Calculated properties

According to PBEsol at r2SCAN's lattice, interstitial N next to interstitial N in diamond cubic Si in Fd-3m (charge 0, C2h symmetry, local vibrational mode: the 3rd highest of 8, shared by the defect's N and N) has a harmonic wavenumber (64-site cell, one k-point) of 754 cm-1. According to DFT (PBEsol), the band of the O-H stretch of OH bonded to Si (the lower in wavenumber of 2 such; one mode per cell) at the reacting site after the step O-H* + SiH2I2 → O-SiH2I* + HI on hydroxylated (101) face of α-cristobalite SiO2 with 4.9 OH nm⁻² present as single silanols (slab model with a cell area of 1.6 nm²) (remark: such values missed their lab check in r2SCAN+rVV10; the product may have lower forms) has a harmonic wavenumber of 3508 cm-1. According to DFT (PBEsol), the band of the rock of NH2 bonded to Si (the lower in wavenumber of 2 such; one mode per cell) at the reacting site after the step N-MoF5* + NH3 → N-MoF4(NH2)* + HF (earlier: MoF6 binds at N-H and loses F as HF; one surface proton had also moved) on (0001)-oriented β-Si3N4 with 6.0 NH2 and 6.0 NH surface species per nm² (slab model with a cell area of 1.5 nm²) (remark: such values missed their lab check in r2SCAN+rVV10; the product may have lower forms; less sure, as it couples to atoms that were held) has a harmonic wavenumber of 724 cm-1. According to DFT (PBEsol), the band of the symmetric C-H stretch of CH3 bonded to Si (3 modes per cell) at the reacting site after the step O-H* + SiMe3(NMe2) → O-SiMe3* + HNMe2 on hydroxylated monoclinic HfO2(001), with 7.6 bridging OH per nm² (1.1 nm² cell) (remark: such values missed their lab check in r2SCAN+rVV10; the product may have lower forms) has a harmonic wavenumber (intensity-weighted mean) of 2942 cm-1.